r²SCAN predicts that an O atom (bonded to 1 In and 2 Ga; to 1 In, 2 Ga and 1 Zn without the defect; 3.93 Å from the defect) at interstitial H (charge -1; as H on metal; nearest metals Ga at 1.7 Å, Zn at 1.8 Å, Zn at 2.1 Å, Zn at 3.3 Å and Ga at 3.7 Å) in InGaZnO4 in a low-density amorphous state at 5.53 g/cm³ (remark: not checked against measurements; a learned potential made the glass; usually not the lowest form at this charge; includes a lasting rearrangement of the glass; without the cell's charged background, about 0.2 eV higher per unit of positive charge; with the core hole its sign may differ) has an initial-state O 1s binding-energy shift (relative to its element's mean in the defect-free film) of -0.05 eV and an initial-state O 1s binding-energy shift (relative to the same atom without the defect) of -0.39 eV.